| Crystal | Space group | Theory | Remark | Result |
|---|---|---|---|---|
| RhV7 | Im-3m, cubic | PET-OMAD-S (machine-learned potential) | - | bulk modulus B 192 GPa |
| Al4MgY | F-43m, cubic | DFT-PBEsol | - | bulk modulus B 74 GPa |
| La2Y4Li5Cu | I4/mmm | SevenNet-l3i5 (machine-learned potential) | - | bulk modulus B 33 GPa |
| Ni4MnPtFe2 | P4/mmm, tetragonal | DFT-PBEsol | without LO-TO splitting | ω_max(Γ) 291 cm⁻¹ |
| In5Hf4Zn | P4/mmm, tetragonal | DFT-PBEsol | - | formation energy -0.13 eV per atom |
| Pb5SnS5Se | P3m1 | DFT-PBEsol | doubtful: the gap is so narrow that the bands may be crossed or inverted | calculated band gap E_g 0.07 eV |
| FeNi | R-3m | WC | doubtful: it includes the strain energy of another functional's geometry | E − E(CsCl-type) -96.07 meV per atom |
| GaFe2La | P63/mmc, hexagonal | PBEsol+DMFT | - | calculated band gap E_g 0.00 eV |